DFT results

With r2SCAN+rVV10, we obtain for a top Al atom (originally bonded to 2 O and 2 F) carrying 2 NH3 on non-crystalline Al$_{2}$O$_{3}$ with 7.2 F atoms per square nanometre (1.11 nm² cell) (remark: a state may be metastable; one patch of a glass that a learned potential made; the surface is metastable, as it has a lower form) an Al Bader charge of 2.58 e, a total Bader charge of the ligands of 0.09 e, a Δz of the Al atom (positive outward) of 0.34 Å, a shortest bond distance from the Al atom to the surface of 1.79 Å and a residual coordination number of the Al atom to the surface of 3.